Computed values

1. rhombohedral ordered Sc₀.₈In₀.₂N [R-3m]: DFT-LDA calculated band gap 0.31 eV
2. orthorhombic Al₂Ga₂InP₅ [Imm2]: vdW-DF-cx hole mass (harmonic mean over directions) 0.252 m_e
3. trigonal GaBSb₂ [P3m1]: GGA-PBEsol density of states within about 0.2 eV of the Fermi level 0.122 states/eV per atom, shear modulus (Hill average) 38.99 GPa, Young's modulus (Hill average) 98.45 GPa, elastic constant C11 114.6 GPa, elastic constant C12 46.81 GPa, elastic constant C13 33.36 GPa
4. rhombohedral SnZn₂SiO₆ [R3], +3% (11-20) biaxial strain: HSE06@PBE calculated smallest direct gap 3.534 eV